{"formula": "(1 1 0) FeMnF₅ surface", "sg": "C2/c, No. 15", "xc": "r²SCAN+U", "remark": "perhaps lowered by a distortion", "E_surf [J/m2]": 0.5}
{"formula": "Lu4FeSbO10", "sg": "Pm", "xc": "r²SCAN+U", "magnetic moment [μB per atom]": 0.0}
{"formula": "Ga₄Ge₃", "sg": "P6₃/m, No. 176", "xc": "r²SCAN", "ρ [g/cm^3]": 4.31, "E_compound − E_competing phases [meV atom⁻¹]": 204, "cohesion energy [eV/atom]": 3.08}
{"formula": "Mg₃SbP", "sg": "R3c, No. 161", "xc": "r²SCAN+rVV10", "E_form [eV/atom]": -0.6}
{"formula": "AlBaNaO₃", "sg": "C2/c, No. 15", "xc": "r²SCAN", "bulk modulus B0 [GPa]": 98}
{"formula": "Hf₂Te₅", "sg": "P2₁/m, No. 11", "xc": "r²SCAN+rVV10", "mean atomic volume [Å^3/atom]": 30}
{"formula": "(0 1 1) Cr₃Hf₃Si₃H₂ surface", "sg": "Pmmn, No. 59", "xc": "r²SCAN", "E_surf [J/m2]": 1.8}
{"formula": "V3Mn3Fe4Si2C2", "sg": "F-43m", "case": "(100) surface", "xc": "r²SCAN", "workfunction [eV]": 3.8}